compound	space group	functional	DOS within ~0.4 eV of E$_{F}$ [states/eV per atom]
Na2BaNBr	P4/mmm	RPBE	0.209